[HSEsol] Co1 Ni5(010) slab (space group Cmmm, orthorhombic), 10.4 Å film (remark: doubtful: it includes the strain energy of another functional's geometry): surface energy γ = 2.27 J/m^2
[r2SCAN+D3(BJ)] H1 Ta1 Te2 (space group R3m, rhombohedral), bromine at the tellurium position (BrTe) (site 2 of 2), 1 in 32 (remark: doubtful): substitutional energy = 0.53 eV